DFT results

Br₃ClK₂Pd (No. 38) by HSE (remark: doubtful: it includes the strain energy of another functional's geometry) → excess enthalpy over a mechanical mixture of P4/mmm K₂PdBr₄ and P4/mmm K₂PdCl₄ 1.388 meV/atom